Q: What does RPBE give for KVO2(OH)2 [Fdd2, no. 43] (compare: mixture)?
A: The band gap in RPBE is 3.68 eV.

Task: estimate the RPBE result for Ba2ThC6 [C2/c, no. 15] (compare: mixture).
Answer: band gap in RPBE 0.00 eV

Task: estimate the RPBE result for Gd2Pt [Pnma, no. 62] (compare: elements).
Answer: band gap in RPBE 0.00 eV

Task: estimate the RPBE result for CoTaTe2 [P2_1/c, no. 14] (compare: structure).
Answer: band gap in RPBE 0.00 eV